{"compound": "ZnTe (F-43m) at 6.25% As occupancy of the Te site (1.1×10²¹ As atoms per cm³)", "system": "ordered neutral dopants, r2SCAN+rVV10 lattice parameters of the pristine host, spin-orbit coupling neglected", "method": "r²SCAN", "remark": "not checked against measurements", "hole Fermi energy measured down from the top of the valence band [eV]": 0.231, "CBM position above EF [eV]": 1.996}
{"compound": "InAlP2:C (space group P-4m2) with C substituting 3.12% of P, [C_P] = 6.8×10²⁰ cm⁻³", "system": "ordered alloy, periodically repeated neutral dopants, lattice constants fixed at the undoped r2SCAN values, no SOC", "method": "r²SCAN", "remark": "not checked against measurements", "EF depth below EV (undoped host in the RBA, same hole density p) [eV]": 0.213, "DOS(EF) of the pristine host under equivalent rigid-band hole doping [per eV per cm³]": 6.8e+21}